First-principles data

Crystal & Symmetry & System & Method & Remark & Result \\
\hline
orthorhombic TaRuRhCu & Pmmm & - & r²SCAN+rVV10 & - & density of states N(E) averaged over approximately EF ± 0.2 eV 0.876 states/eV per atom; mean Fermi speed 2.840 10⁵ m/s \\
cubic Mn2CrSn & F-43m & - & HSE06 & without LO-TO splitting & maximum zone-center phonon frequency (no LO-TO splitting) 196 cm-1 \\
tetragonal CdSnZn2Te4 & I-4 & - & PET-OMat-S (machine-learned potential) & - & E_form -0.34 eV per atom \\
cubic MnFeGa2 & Fm-3m & on the lattice of MnFeAl2 & PBEsol & - & calculated energy gap 0.00 eV \\
monoclinic Li2AlIrO4 & P2/m & -2% biaxial strain in the (100) plane & r2SCAN & - & V/N 8.7 Å^3/atom \\
rhombohedral In2CO & R-3m & - & BEEF-vdW & - & E_form -0.03 eV per atom \\
monoclinic SrPbTi2SnO8 & Cm & on the lattice of SrCaTi2SnO8 & vdW-DF-cx & - & calculated energy gap 2.02 eV \\
cubic LuNbAl4 & F-43m & - & PBEsol+U & - & calculated energy gap 0.00 eV \\
tetragonal Ga2PN & P4/mmm & +2.4% biaxial strain in the (001) plane & rev-vdW-DF2 & doubtful & E_strained − E_unstrained 11.05 meV per atom \\
MgScCu2 & Fm-3m & +1% biaxial strain in the (111) plane & HSE06 & - & density of states N(E) averaged over approximately EF ± 0.2 eV 0.572 states/eV per atom; mean Fermi speed 5.965 10⁵ m/s; E_strained − E_unstrained 1.735 meV per atom; average in-plane stress (tensile positive) 1.534 GPa \\
zinc-blende BP & F-43m & +1.5% shear strain between [110] and [001] & HSE06 & - & lowest ω_opt(Γ) (< 0 if imaginary) 834.3 cm-1 \\
tetragonal NbZn2Al & P4/mmm & - & PET-OMAD-S (machine-learned potential) & - & V/N 14.8 Å^3/atom \\